Calculated properties

According to r²SCAN, a carbon substitutional on oxygen (CO) in quartz (silica) (space group P3221, trigonal) (total magnetization (μB): 1 for q = +1, 2 for q = 0, metastable minimum for q = 0) (remark: one charge is never the lowest (negative U); one vibration describes it poorly; from an extrapolated curve; such barriers missed their lab check, and real ones can be far lower) has a classical barrier to electron trapping by the defect in charge state +1, from configuration-coordinate curves of 0.00 eV, an electron capture barrier from Marcus theory (initial charge state +1) of 0.00 eV and a Marcus barrier for hole capture in charge state 0 of 0.24 eV.
At the r²SCAN level, an O atom (bonded to 1 In, 1 Ga and 2 Zn at 1.89 to 2.36 Å) in amorphous phase of InGaZnO4 (270 K/ps quench) (quenched structure 1, no defects) (remark: such values missed their lab check; a learned potential made the glass) shows a C_Q (e²qQ/h) of ¹⁷O of -2.38 MHz and an electric-field-gradient (EFG) asymmetry η of 0.60.
At the optB88-vdW//r²SCAN+rVV10 level, (1,3-cyclohexadiene)(p-cymene)ruthenium adsorbed on a full inhibitor layer of acetic acid (bound by AcOH → C2H3O2* + ½ H2; 7.6 per nm²) on clean Ru(0001) (1.57 nm² of surface per supercell) (remark: not checked against measurements) shows a molecular ΔE_ads (negative for binding) of -0.74 eV.
At the rev-vdW-DF2//r²SCAN+rVV10 level, the reaction Zr(hfac)3* + F* → Zr vacancy + ZrF(hfac)3(g) at a top Zr atom (originally bonded to 6 F) on β-ZrF4(100) (1.54 nm² cell) (remark: not checked against measurements; a state may be metastable; crowded by its periodic images) shows a desorption energy (E_des) of the etch product of 1.71 eV.
At the r²SCAN+rVV10 level, the reaction O-H* + MoO2Cl2 → O-MoO2Cl* + HCl at a full inhibitor layer of aniline (bound by aniline + OH* → C6H6N* + H2O; 4.2 per nm²) on amorphous HfO2 with 6.7×10¹⁴ OH/cm² (1.19 nm² of surface per supercell) (remark: an unconfirmed saddle; one patch of a glass that a learned potential made) shows a reacting H···Cl separation at the transition state of 1.42 Å, a reacting Mo···O separation at the transition state of 1.82 Å, a reacting O···H separation at the transition state of 1.41 Å and a reacting Mo···Cl separation at the transition state of 3.78 Å.
At the r²SCAN on r²SCAN+rVV10 geometries level, a C atom (in C6H7; bonded to 3 H and C) of reacted Pt(MeCp)Me3 (split into C8H13Pt (on Si) and CH3 (on Si)) on bare Si(100) slab with p(2×2) dimer buckling (areal coverage of 0.85 per square nanometer) (remark: other products may be lower) shows a ground-state q_Bader(C) of -0.03 e, a Bader atomic charge q(C) in the core-hole final state, hole charge counted of -1.08 e and a screening electrons gained by the adsorbate with the core hole (Bader count, which overstates charge transfer) of 0.20.
At the r²SCAN+rVV10 level, wurtzite Al0.83Sc0.17N with In on 16.7% of the cation sites (stress-free, one quasi-random Al32Sc8In8N48 cell) shows an effective coordination number of N of 3.7 and an average bond length l_av of N of 1.947 Å.
According to r²SCAN on r²SCAN+rVV10 geometries, a vacancy of O at the 180° domain wall on (11-20) in R3c LiNbO3 (Y-wall, charge state +2, defect site (0.875, 0.25, 0.625) in rhombohedral coordinates of the non-polar reference structure, 82 Å² wall area per defect) (remark: not checked against measurements; uncorrected for its images' field, which can attract the wall) has a defect binding energy at the domain wall, where positive values favor binding of 0.144 eV and an absolute value of the defect energy difference between the two domains of 0.001 eV.